First-principles data

Crystal; Case; Functional; Remark; N 1s BE (vs. E_vac of the adsorbate-free surface, one-point calibration to experiment) [eV]; Nitrogen 1s core-electron binding energy shift (ΔCEBE) from the same level in the substrate [eV]
clean AlN(101̄0); "surface N atom (bonded to 2 Al, and to Ti of the adsorbate; 0.3 Å above the adsorbate-free surface's top heavy atom) beside the adsorbed product of the step TiCl4 → TiCl3* + Cl*, surface coverage 1.08 nm⁻²"; PBEsol ΔSCF on r2SCAN+rVV10 geometries; "its lab check passed, but had no case like this; the product may have lower forms"; 401.66; 0.30
bare β-Si3N4(0001); "surface N atom (bonded to 2 Si, and to C of the adsorbate; 0.3 Å below the adsorbate-free surface's top heavy atom) beside reacted Pt(MeCp)Me3 (split into C9H15Pt (on N and Si) and H (on N)), coverage 0.67 per nm²"; PBEsol ΔSCF on r2SCAN+rVV10 geometries; "its lab check passed, but had no case like this; the surface is metastable, as it has a lower form; other products may be lower"; 403.43; 0.62